Computed values

Within WC, the Sc-Ag-Sn compound ScAgSn (space group P$\bar{6}$m2, No. 187) is found to have an average DOS within approximately ±0.2 eV of the Fermi level of 0.572 states/eV per atom and an average v$_{F}$ of 4.605 10⁵ m/s.
The (100) surface of CoGe2 (space group C2/m) (7.2 Å film) was studied in SOGGA, where its average DOS within approximately ±0.2 eV of the Fermi level equals 0.565 states/eV per atom.
A (100)-oriented surface of Ag$_{5}$F$_{3}$Br$_{2}$ (space group C2/m, No. 12) (5.1 Å film) was studied in HSE, where its calculated direct band gap equals 2.598 eV.
GaAl5P4As2 (space group P3m1) was studied in GGA-PBEsol, where its calculated widest DOS gap near the Fermi level E$_{F}$ equals 1.057 eV and its calculated energy gap between occupied and unoccupied states equals 1.057 eV.
Within r2SCAN+SOC, a neutral Sn-on-Ir antisite (site 1 of 3) in La2Ir4Sn3Ge (space group P-4m2) (30-atom cell) is found to have an average DOS within approximately ±0.4 eV of the Fermi level of 0.536 states/eV per atom.
Within vdW-DF2, the platinum palladium nickel silicide PtPdNi$_{2}$Si$_{2}$ (space group P4mm, No. 99) is found to have an average DOS within approximately ±0.4 eV of the Fermi level of 0.250 states/eV per atom.
the Pt-Pd-Ag compound PtPd$_{2}$Ag$_{3}$ (space group P$\bar{3}$m1, No. 164) was studied in HSE, where its bulk modulus K equals 137 GPa.
Within DFT-LDA, neutral copper in an interstitial position (Cu$_{i}$) in Bi$_{3}$SbS$_{3}$Te$_{3}$ (space group Cm, No. 8) (30-atom cell) (remark: doubtful) is found to have a total spin moment per cell of 0.011 μB and a maximum spin magnetic moment on a single atom of 0.001 μB.
Within r²SCAN, a (110)-oriented surface of Mg-Au-Al compound MgAu$_{8}$Al$_{2}$ (space group C2/m, No. 12) (7.7 Å film) is found to have an electron work function of 4.88 eV.
Within TM, a neutral hafnium monovacancy (V$_{Hf}$) in hafnium aluminum nitride Hf$_{2}$AlN (space group R$\bar{3}$m, No. 166) (28-atom cell, from the pure elements) (remark: doubtful: it includes the strain energy of another functional's geometry) is found to have an E$_{form}$ of 3.02 eV.
Within r²SCAN, the nickel aluminum oxide NiAl$_{2}$O$_{4}$ (space group Fd$\bar{3}$m, No. 227) is found to have a maximum spin magnetic moment on a single atom of 1.625 μB.
the calcium silver germanide CaAg$_{2}$Ge$_{2}$ (space group I4/mmm, No. 139) was studied in HSE, where its average DOS within approximately ±0.2 eV of the Fermi level equals 0.245 states/eV per atom.
Within r²SCAN, neutral interstitial oxygen (O$_{i}$) in lithium strontium iron oxide LiSr$_{4}$Fe$_{3}$O$_{12}$ (space group Im$\bar{3}$m, No. 229) (40-atom cell) (remark: doubtful) is found to have a total spin moment per cell of 20.39 μB.
Within GGA-PBEsol, a (010) thin film of barium yttrium sulfide Ba$_{2}$YS$_{3}$ (about 13 Å thick (on the ordered crystal's own axes), with Se for the outermost S) is found to have a mean distance to the closest neighbouring atom of 2.818 angstrom, a z$_{max}$ − z$_{min}$ of the atomic positions of 11.12 angstrom and a distance from a substituted site to the nearest host atom in the film of 2.739 angstrom.
Zr substituting for Ta in Mg2TaN3 (space group C2/m) (1 in 6) was studied in DFT-LDA (remark: doubtful: it includes the strain energy of another functional's geometry), where its substitution energy E$_{sub}$ equals 0.71 eV.
A neutral sulfur monovacancy (V$_{S}$) (site 2 of 5) in W$_{2}$Sn$_{2}$S$_{7}$Se (space group Cm, No. 8) (36-atom cell) was studied in HSE, where its average DOS within approximately ±0.4 eV of the Fermi level equals 0.201 states/eV per atom.
Within GGA-PBEsol, a cobalt dopant on a platinum site (Co$_{Pt}$) in Sr-Pt-Ga-Al compound SrPt$_{2}$GaAl (space group I$\bar{4}$m2, No. 119) (1 in 10) is found to have a substitution energy E$_{sub}$ of 1.89 eV.
Ti3WRu4 (space group R-3m) was studied in r²SCAN, where its average DOS within approximately ±0.4 eV of the Fermi level equals 1.023 states/eV per atom.
the yttrium hafnium carbide Y$_{4}$HfC$_{5}$ (space group I4/m, No. 87) was studied in GGA-PBEsol, where its enthalpy of formation equals -0.21 eV/atom.
Within r²SCAN, La2PtPdP2 (space group P-6m2) is found to have an average DOS within approximately ±0.4 eV of the Fermi level of 0.332 states/eV per atom.
C substituting for As in Sr3As2 (space group P-3m1) (1 in 12) was studied in GGA-PBEsol, where its unit-cell parameter a equals 5.147 angstrom, its lattice parameter c equals 6.818 angstrom, its average of the 8 shortest interatomic distances from the doping site equals 3.196 angstrom and its per-atom volume change ΔV/V$_{0}$ equals -1.381 %.
TiHf$_{5}$C$_{5}$N (space group P2/m, No. 10) was studied in BLYP, where its average DOS within approximately ±0.4 eV of the Fermi level equals 0.169 states/eV per atom.
Within GGA-PBEsol, an iridium dopant on a tantalum site (Ir$_{Ta}$) in orthorhombic LaTaO$_{4}$ (1 in 4) (remark: doubtful: two programs disagree under PBEsol) is found to have a maximum spin magnetic moment on a single atom of 0.830 μB.
The (101) surface of tetragonal scheelite BiVO4 (space group I41/a) (4.7 Å film) was studied in DFT-LDA, where its electron affinity χ equals 3.87 eV.
A neutral selenium monovacancy (V$_{Se}$) (site 1 of 5) in Ti$_{2}$Pt$_{2}$Se$_{5}$Te$_{3}$ (space group P3m1, No. 156) (36-atom cell, from the pure elements) was studied in rVV10, where its E$_{form}$ equals 1.71 eV.
Hf$_{2}$ZrIrAu$_{2}$Al$_{3}$ (space group Amm2, No. 38) was studied in r2SCAN+D3(BJ)-ATM, where its average DOS within approximately ±0.4 eV of the Fermi level equals 0.480 states/eV per atom.
A neutral Sb vacancy (site 3 of 5) in Ga4Al6P5Sb5 (space group P1) (40-atom cell) was studied in r2SCAN50 (remark: doubtful: the run may have ended in a false, metastable or unconverged electronic or spin state), where its calculated widest DOS gap near the Fermi level E$_{F}$ equals 0.753 eV, its calculated energy gap between occupied and unoccupied states equals 0.000 eV, its total spin moment per cell equals 0.500 μB and its maximum spin magnetic moment on a single atom equals 0.082 μB.
A copper dopant on a nickel site (Cu$_{Ni}$) in La-Ni-Sn compound La$_{6}$NiSn$_{2}$ (space group Fm$\bar{3}$m, No. 225) (1 in 4) was studied in r²SCAN, where its average DOS within approximately ±0.4 eV of the Fermi level equals 1.010 states/eV per atom.
Within optB88-vdW, a (100)-oriented surface of Rh$_{3}$GeBi$_{2}$ (space group Cmc2$_{1}$, No. 36) (11.6 Å film) (remark: doubtful: it includes the strain energy of another functional's geometry) is found to have a surface energy of 0.81 J m-2.
Within GGA-PBEsol, Y$_{3}$RhPd$_{2}$In$_{2}$Sn (space group Amm2, No. 38) is found to have a wavenumber of the lowest-lying optical phonon at the Brillouin zone centre (negative if imaginary) of 81.60 cm^-1.
Within HSE, a (10$\bar{1}$0)-oriented surface of Y-Pd-Zn compound YPdZn (space group P$\bar{6}$2m, No. 189) (18.7 Å film) (remark: doubtful: it includes the strain energy of another functional's geometry) is found to have a surface energy of 1.35 J m-2.
the Ti-Au-In compound Ti$_{5}$AuIn$_{4}$ (space group P4/mmm, No. 123) was studied in r2SCAN+SOC (remark: doubtful: it includes the strain energy of another functional's geometry), where its enthalpy of formation equals -0.30 eV/atom.